Computed values

| Crystal | Space group | Case | Method | Calculated E_gap [eV] |
|---|---|---|---|---|
| HfWCu4 | F-43m | in the unit cell of HfWZn4 | DFT-r2SCAN | 0.00 |